Computed values

monoclinic NaLi₃B₂F₁₀ (C2/m, monoclinic) / r2SCAN meta-GGA / mean separation ⟨d⟩ between sodium and its 6 closest neighbors 2.232 Å
monoclinic NaLi₂N₉ (C2/m, monoclinic) / DFT (PBEsol) / mean separation ⟨d⟩ between sodium and its 6 closest neighbors 2.453 Å / mean separation ⟨d⟩ between lithium and its 6 closest neighbors 2.259 Å